Crystal; Symmetry; observed; Functional; Result
half-Heusler RhSnTa; -; -; HSE06; computed least direct gap 2.09 eV
InSSi; R3̄m, #166; -; HSE06; computed least direct gap 1.66 eV
As₄Cd₂GeSn; I4̄, #82; -; HSE06; computed least direct gap 0.41 eV
MgHg2Cd2Te5; I-4m2; -; HSE06; computed least direct gap 1.05 eV
AgF₆Ti; P1̄, #2; -; r2SCAN+U; computed least direct gap 1.08 eV
MgHgS2; I-42d; -; HSEsol; "computed least direct gap 2.23 eV; computed band gap with spin-orbit coupling 2.21 eV; density 5.09 g/cm³; energy above competing phases 33 meV/atom"
magnesium metasilicate post-perovskite; -; MgSiO3 (enstatite, Pbca): band gap 8.8 eV (300 K, normal-incidence specular reflectance); HSE06; computed least direct gap 7.03 eV
Ca2ZrO4; P4122; -; HSE06; computed least direct gap 5.81 eV
FeGe₂MgO₆; C2/c, #15; -; r2SCAN+U; "computed least direct gap 1.78 eV; computed band gap with spin-orbit coupling 1.78 eV"
BaLu₂O₄; Pnma, #62; -; PBE0; "computed least direct gap 5.46 eV; computed band gap with spin-orbit coupling 5.43 eV; density 8.78 g/cm³; energy above competing phases -1 meV/atom"
AuNiO₄Rb₂; Amm2, #38; -; r2SCAN; computed least direct gap 0.70 eV
dirubidium trisulfide (Rb₂S₃); Cmc2₁, #36; -; PBEsol; computed least direct gap 1.32 eV